Computed values

formula & system & theory & remark & log10 k_fwd (s⁻¹) at 200 °C & log10 k_fwd (s⁻¹) at 300 °C & log10 k_fwd (s⁻¹) at 400 °C & log10 of the reverse rate constant in s⁻¹ at 300 °C, per site at unit coverages & log10 of the reaction probability per incident gas molecule at 300 °C \\
\hline
reaction Ru(cymene)(tmm)* → Ru(cyclo[C(CH(CH3)2)CHCHC(CH2)CHCH])(tmm)* + H* on Ru(0001) & cymene: p-cymene, tmm: trimethylenemethane & harmonic transition-state theory on rev-vdW-DF2 & this method missed its lab check on barriers & 10.6 & 11.1 & 11.4 & -18.9 & 0.0 \\